Formula  Theory  Remark  Result
loss of one H atom from adsorbed C$_2$H$_5$ to the surface, forming C$_2$H$_4$* and H*, on Al-terminated CuAl$_2$(001) (θ phase)  harmonic transition-state theory on r2SCAN+rVV10//rev-vdW-DF2  the same calculation in rev-vdW-DF2 missed its lab check on barriers  log10 of the forward rate constant in s⁻¹ (200 °C) -0.6; log10 of the forward rate constant in s⁻¹ (300 °C) 1.8; log10 of the forward rate constant in s⁻¹ (400 °C) 3.4; log10 of the backward rate constant in s⁻¹ (300 °C, per site at unit coverages) 2.4
the reaction cyclo[C(CH2)CHCHCHCHCH]* + O* → cyclo[C(CH)CHCHCHCHCH]* + OH* on Mo(110)  harmonic transition-state theory on rev-vdW-DF2  this method missed its lab check on barriers  log10 of the forward rate constant in s⁻¹ (200 °C, per site at unit coverages) -1.9; log10 of the forward rate constant in s⁻¹ (300 °C, per site at unit coverages) 0.7; log10 of the forward rate constant in s⁻¹ (400 °C, per site at unit coverages) 2.5; log10 of the backward rate constant in s⁻¹ (300 °C, per site at unit coverages) 9.4
decomposition of adsorbed Ru(C$_2$H$_5$)(CO) to adsorbed Ru(C$_2$H$_5$) and adsorbed CO on the Ru(0001) surface  harmonic transition-state theory on optB88-vdW//rev-vdW-DF2  the same calculation in rev-vdW-DF2 missed its lab check on barriers  log10 of the forward rate constant in s⁻¹ (200 °C) 10.5; log10 of the forward rate constant in s⁻¹ (300 °C) 11.0; log10 of the forward rate constant in s⁻¹ (400 °C) 11.4; log10 of the backward rate constant in s⁻¹ (300 °C, per site at unit coverages) 9.1
the reaction C2H4* → CH2CH* + H* on Si-terminated ZrSi2(021) (axes c < a < b)  harmonic transition-state theory on r2SCAN+rVV10//rev-vdW-DF2  the same calculation in rev-vdW-DF2 missed its lab check on barriers; the barrier may be too low, as DFT didn't follow the whole path  log10 of the forward rate constant in s⁻¹ (200 °C) 4.1; log10 of the forward rate constant in s⁻¹ (300 °C) 5.6; log10 of the forward rate constant in s⁻¹ (400 °C) 6.7; log10 of the backward rate constant in s⁻¹ (300 °C, per site at unit coverages) 1.9; log10 of the reaction probability per collision from the gas (300 °C) 0.0